When SrPuO2I in P21/m is calculated with r2SCAN+rVV10, the nearest neighbours (Pu–O) is 2.15 Å, the nearest neighbours (Sr–O) is 2.40 Å and the nearest neighbours (Pu–I) is 3.37 Å. We ran r2SCAN+rVV10 on CaPb4Te5 in I4/mmm and found that its nearest neighbours (Ca–Te) is 3.19 Å and its nearest neighbours (Pb–Te) is 3.23 Å. We ran r2SCAN+rVV10 on Ba2SeTe in R3m and found that its nearest neighbours (Ba–Se) is 3.34 Å and its nearest neighbours (Ba–Te) is 3.45 Å. When K4P2Se6·4H2O in Cmce is calculated with r²SCAN, the nearest neighbours (H–O) is 0.97 Å, the nearest neighbours (P–Se) is 2.19 Å and the nearest neighbours (K–O) is 2.75 Å. When Al6CaNi in P4/mmm is calculated with r²SCAN, the nearest neighbours (Ni–Al) is 2.47 Å, the nearest neighbours (Al–Al) is 2.53 Å and the nearest neighbours (Ca–Al) is 3.19 Å. We ran r²SCAN on Ba2CuGa3Pt4 in P-4m2 and found that its nearest neighbours (Pt–Ga) is 2.55 Å, its nearest neighbours (Pt–Cu) is 2.60 Å and its nearest neighbours (Ba–Pt) is 3.39 Å. When Ru5SiTi4 in P4/mmm is calculated with r²SCAN, the nearest neighbours (Ru–Si) is 2.57 Å and the nearest neighbours (Ti–Ru) is 2.64 Å. When IrRh in P4/mmm is calculated with r²SCAN, the nearest neighbours (Ir–Ir) is 2.70 Å and the nearest neighbours (Rh–Rh) is 2.70 Å. We ran r²SCAN on As4Fe2HfPd2Zr2 in Pm and found that its nearest neighbours (Fe–As) is 2.44 Å, its nearest neighbours (Fe–Fe) is 2.48 Å, its nearest neighbours (Pd–As) is 2.48 Å, its nearest neighbours (Zr–As) is 2.61 Å and its nearest neighbours (Hf–As) is 2.73 Å. We ran r²SCAN on MgP2Pt7Sn2 in I4/mmm and found that its nearest neighbours (Pt–P) is 2.31 Å, its nearest neighbours (Mg–Pt) is 2.73 Å and its nearest neighbours (Pt–Sn) is 2.78 Å. When Cs2F6NaNd in Fm-3m is calculated with r²SCAN, the nearest neighbours (Nd–F) is 2.28 Å, the nearest neighbours (Na–F) is 2.31 Å and the nearest neighbours (Cs–F) is 3.25 Å. When Ca5N2Sn3Sr2 in Cmmm is calculated with r²SCAN, the nearest neighbours (Ca–N) is 2.28 Å, the nearest neighbours (Sr–N) is 2.57 Å, the nearest neighbours (Sn–Sn) is 3.19 Å and the nearest neighbours (Ca–Sn) is 3.32 Å. When Pd2S2Y7 in Imm2 is calculated with r²SCAN, the nearest neighbours (Y–Pd) is 2.83 Å and the nearest neighbours (Y–S) is 2.87 Å. When GaI4La in C2/m is calculated with r2SCAN+rVV10, the nearest neighbours (La–I) is 3.11 Å and the nearest neighbours (Ga–I) is 3.24 Å. When Bi2La4PSe in P2/m is calculated with r2SCAN+rVV10, the nearest neighbours (La–P) is 3.05 Å, the nearest neighbours (La–Se) is 3.12 Å and the nearest neighbours (La–Bi) is 3.22 Å. When Ho(IO3)3 in P21/c is calculated with r²SCAN, the nearest neighbours (I–O) is 1.80 Å and the nearest neighbours (Ho–O) is 2.28 Å. When Eu2InPt2 in C2/c is calculated with r²SCAN, the nearest neighbours (Pt–Pt) is 2.66 Å, the nearest neighbours (Pt–In) is 2.76 Å and the nearest neighbours (Eu–Pt) is 3.09 Å. When Mg2MoO6Sc in P1 is calculated with r2SCAN+U, the nearest neighbours (Mo–O) is 1.84 Å, the nearest neighbours (Mg–O) is 2.00 Å and the nearest neighbours (Sc–O) is 2.01 Å. We ran r²SCAN on La5Ag2Au5 in C2/m and found that its nearest neighbours (Ag–Au) is 2.74 Å, its nearest neighbours (Au–Au) is 2.96 Å, its nearest neighbours (La–Au) is 3.10 Å and its nearest neighbours (La–Ag) is 3.16 Å. When C13H11F6N4P in P21/m is calculated with r2SCAN+rVV10, the nearest neighbours (C–H) is 1.07 Å, the nearest neighbours (C–N) is 1.32 Å and the nearest neighbours (P–F) is 1.61 Å. When CdO6RuSr2 in C2/m is calculated with r²SCAN, the nearest neighbours (Ru–O) is 1.91 Å, the nearest neighbours (Cd–O) is 2.24 Å and the nearest neighbours (Sr–O) is 2.49 Å. We ran r²SCAN on MgZr in P4/nmm and found that its nearest neighbours (Mg–Mg) is 3.08 Å and its nearest neighbours (Zr–Zr) is 3.08 Å. We ran r²SCAN on Fe3Ni4Zn in Pmmm and found that its nearest neighbours (Fe–Ni) is 2.47 Å and its nearest neighbours (Ni–Zn) is 2.51 Å. We ran r2SCAN+rVV10 on Cl3NpO in P42/mnm and found that its nearest neighbours (Np–O) is 2.03 Å and its nearest neighbours (Np–Cl) is 2.47 Å.